- gas-phase dissociative ionization e⁻ + MeSO3H → CH3SO3 + H⁺ + 2 e⁻, parent molecule: methanesulfonic acid: CCSD(T)//ωB97X-D3(BJ) (remark: not checked against measurements) thermochemical onset at 0 K 18.23 eV
- gas-phase dissociative electron attachment e⁻ + SiMe3(NH2) → SiMe2(NH2)⁻ + CH3: CCSD(T)//ωB97X-D3(BJ) (remark: not checked against measurements) thermochemical onset at 0 K 3.07 eV
- ionizing electron–Pt(CO)2(OH2) collision producing Pt(CO)2 + H2O⁺ + 2e in the gas phase: B2GP-PLYP-D3(BJ)//ωB97X-D3(BJ) (remark: not checked against measurements) thermochemical onset at 0 K 12.60 eV
- gas-phase ion-pair formation e⁻ + GaH2(NEtMe) → GaH(NEtMe)⁺ + H⁻ + e⁻: CCSD(T)//ωB97X-D3(BJ) (remark: not checked against measurements) thermochemical onset at 0 K 9.08 eV
- the gas-phase dissociative ionization e⁻ + GaMe2(SiH3) → GaMe2⁺ + SiH3 + 2 e⁻: PBE0-D3(BJ)//ωB97X-D3(BJ) (remark: not checked against measurements) thermochemical onset at 0 K 8.79 eV
- electron-impact ion-pair formation from gas-phase ZrH2F giving ZrHF⁺ and H⁻: CCSD(T)//ωB97X-D3(BJ) (remark: not checked against measurements) thermochemical onset at 0 K 9.52 eV
- gas-phase dissociative electron attachment e⁻ + MoO2(OiPr) → MoO2⁻ + OiPr: ωB97M-V//ωB97X-D3(BJ) (remark: not checked against measurements) thermochemical onset at 0 K 2.42 eV
- gas-phase dissociative ionization e⁻ + AsCl2(NHMe) → AsCl(NHMe)⁺ + Cl + 2 e⁻: PBE0-D3(BJ)//ωB97X-D3(BJ) (remark: not checked against measurements) thermochemical onset at 0 K 10.41 eV